Eu1 Hg1 Pb1 (No. 186) | PBEsol | average volume per atom 27.8 A^3/atom
Ca2PdPt5Al4 (Cmmm) | HSEsol | average volume per atom 17.3 A^3/atom
Cd1 S1 Se1 Te1 Zn2 (No. 8) | PET-MAD-S 1.6 (machine-learned potential) | average volume per atom 25.4 A^3/atom
Ca3 Cu4 Si2 (No. 12) | PBEsol | average volume per atom 19.0 A^3/atom